Computed values

Calculations on interstitial vanadium (V, which isn't a vacancy) in diamond-cubic Ge in Fd-3m (at the measured lattice, charge +2, spin 3/2, about Td symmetry, nucleus: Ge with 4 Ge at 2.44 Å, 5.02 Å from the atom with the most spin, mean of 4 alike) with HSE06 (remark: the isotropic part lacks core polarization) yield a principal ⁷³Ge hyperfine value (smallest in size) of -3.48 MHz, a principal ⁷³Ge hyperfine value (middle in size) of -3.48 MHz and a principal ⁷³Ge hyperfine value (largest in size) of -4.21 MHz.